{"formula": "amorphous InGaZnO4 (cooled at 3 K/ps)", "case": "Ga atom (bonded to 4 O; 3.83 Å from the defect) at an O vacancy with one H 2.9 Å away (charge -1; as H on metal; the missing O was bonded to 3 In; the metals nearest to the vacant site are In at 1.9 Å, In at 1.9 Å, In at 2.0 Å, Zn at 2.9 Å and Ga at 3.5 Å)", "xc": "r2SCAN", "remark": "such values missed their lab check; a learned potential made the glass; metals trap two of the electrons, and in HSE06 such forms are almost never as stable as charge +1; includes a lasting rearrangement of the glass", "⁷¹Ga C_Q [MHz]": -17.7, "EFG tensor asymmetry": 0.76}
{"formula": "am-Ga2O3", "case": "Ga atom (bonded to 4 O; to 5 O without the defect; 3.98 Å from the defect) at an O vacancy (charge +2; the missing O was bonded to 3 Ga; nearest metals Ga at 2.4 Å, Ga at 2.5 Å, Ga at 2.7 Å, Ga at 3.1 Å and Ga at 3.7 Å)", "xc": "LAK on r²SCAN geometries", "remark": "such values missed their lab check; a learned potential made the glass; includes a lasting rearrangement of the glass", "⁷¹Ga C_Q [MHz]": 30.5}
{"formula": "amorphous In-Ga-O with In:Ga = 1:5", "case": "Ga atom (bonded to 5 O; to 4 O without the defect; 3.76 Å from the defect) at an O vacancy (charge 0; the missing O was bonded to 3 Ga; nearest metals Ga at 1.4 Å, Ga at 1.7 Å, Ga at 2.1 Å, Ga at 3.1 Å and Ga at 3.6 Å)", "xc": "r2SCAN", "remark": "such values missed their lab check; a learned potential made the glass", "⁷¹Ga C_Q [MHz]": -16.1, "EFG tensor asymmetry": 0.78}
{"formula": "amorphous Ga-Zn oxide (Ga:Zn = 5:1)", "case": "Ga atom (with a share of the trapped electrons; neighbours O at 1.86 and 1.98 Å; H at 1.63 Å; nearest metal Ga at 2.56 Å; 1.62 Å from the defect) at an O vacancy with one H 2.9 Å away (charge -1; as H on metal; the missing O was bonded to 3 Ga; the metals nearest to the vacant site are Ga at 1.5 Å, Ga at 1.6 Å, Ga at 2.1 Å, Ga at 3.1 Å and Ga at 3.5 Å)", "xc": "HSE06 on r²SCAN geometries", "remark": "such values missed their lab check; a learned potential made the glass; metals trap two of the electrons", "⁷¹Ga C_Q [MHz]": 21.7, "EFG tensor asymmetry": 0.43}